First-principles data

S substituted on the Co sublattice at the Si-terminated CoSi₂(111) ‖ Ta-terminated WC-type TaN(0001) coincidence interface (solute coverage 1 atom per 0.86 nm², 7:12 coincidence cell, 10.9° rotation, TaN strained -2.2% and -2.2%) was studied in RPBE (remark: not checked against measurements; an idealized interface, with no sites tried inside the TaN), where its segregation energy from a substitutional site in bulk CoSi2 (negative if bound) (most stable site) equals -0.14 eV.